DFT results

crystal	case	functional	remark	energy relative to the main interface site (in place of Si, in the interior of Si) [eV]	energy relative to the main interface site (in place of Si, in the third atomic layer of Si) [eV]	energy relative to the main interface site (in place of Si, in the first atomic layer of Er3Si5) [eV]	energy relative to the main interface site (in place of Si, in the third atomic layer of Er3Si5) [eV]	energy relative to the main interface site (in place of Si, in the interior of Er3Si5) [eV]
arsenic replacing silicon at the interface between Er3Si5(11-21) and Si(001)	1.69×10¹⁴/cm²	HSE06	a lone dopant may differ; an idealized interface; the same calculation in r2SCAN failed its lab check	1.39	0.87	0.00	0.00	0.53